Compound & Symmetry & Case & Theory & Remark & Density of states within about 0.4 eV of the Fermi energy [states/eV per atom] \\
\hline
K$_2$Sc$_2$Bi$_2$Se & I4/mmm & neutral Sc vacancy, 35 atoms per supercell & DFT (r2SCAN) & doubtful: the cell, or its vacuum, may be too small for this result & 0.283 \\